Calculated properties

Cd1 O6 Pb3 Zn2 (space group Cmm2) by MS1 -> computed energy gap 1.0 eV
ordered Ga₀.₈Al₀.₂P (space group R3m), under biaxial strain of +2.4% in the (0001) plane, other dimensions fixed by PET-OMAD-S+D3(BJ) (machine-learned potential) -> strain energy Es 14.04 meV atom⁻¹, average in-plane stress (tensile positive) 4.523 GPa